Calculated properties

DFT (r2SCAN) run on MgCdZn2Te4 (space group R3m), (11-20) surface, 8.8 Å film finished: electron affinity = 3.3 eV
HISS run on Rb3AuSn4 (space group Pmmn), (100) surface, 14.1 Å film finished: electron affinity = 2.5 eV
hybrid DFT (HSE06) run on Na5BrI4 (space group I4/mmm), (001) surface, 15.8 Å film finished: electron affinity = 1.9 eV
HSEsol run on beta-zinc molybdate(001) slab, 9.7 Å thick film finished: electron affinity = 4.4 eV
rev-vdW-DF2 run on SbSeO (space group C2, #5), two-dimensional structure, thickness 1 layer finished: electron affinity = 3.9 eV
DFT (r2SCAN) run on cadmium fluoride (CdF₂) (space group P4₂/mnm, #136), (110) slab, 10.8 Å thick film finished: electron affinity = 5.1 eV [observed: CdF2 (fluorite, Fm-3m): electron affinity = 4 eV (single crystal, photoemission yield)]
DFT (r2SCAN) run on MoZnInF₆(112̄0) slab (space group P312, #149), 5.5 Å thick film finished: electron affinity = 3.4 eV
HSEsol run on bismuth phosphate (BiPO₄) (space group Cmcm, #63), (100) slab, 10.5 Å thick film finished: electron affinity = 3.7 eV
DFT-PBEsol run on thortveitite-type Ca2As2O7 (space group C2/m), (110) surface, 5.5 Å film (remark: doubtful: the cells may differ in a second way, such as a distortion that only some of them made, so their differences needn't come from the stated change) finished: electron affinity = 3.2 eV
hybrid DFT (HSE06) run on La₃NPBi(010) slab (space group P2₁/m, #11), 8.6 Å thick film finished: electron affinity = 2.2 eV
DFT (r2SCAN) run on Fr₂NaAsBr₆(110) slab (space group Fm3̄m, #225), 11.7 Å thick film finished: electron affinity = 3.6 eV
DFT-PBEsol run on RbBeF₃(001) slab (space group P2₁2₁2₁, #19), 18.8 Å thick film finished: electron affinity = 0.8 eV